DFT results

r²SCAN ΔSCF on r²SCAN+rVV10 geometries predicts that a surface Hf atom (bonded to 7 O, and to Cl of the adsorbate; 3.6 Å below the adsorbate-free surface's top heavy atom) beside intact adsorbed WCl6 on OH-terminated amorphous HfO2 (6.7 OH nm⁻²) (coverage 0.84 × 10¹⁴ cm⁻²) (remark: its lab check passed, but had no case like this; one small patch, and a learned potential made the glass; at best metastable, as a reacted form is lower; a bond of the surface opens; less sure for a transition metal in a compound) has a core-level Hf 4f7/2 binding-energy shift (relative to the substrate's own line) of 0.43 eV, an initial-state part of the Hf 4f7/2 shift (relative to the substrate's own line) of 0.53 eV and a final-state (screening) part of the Hf 4f7/2 shift (relative to the substrate's own line) of -0.10 eV.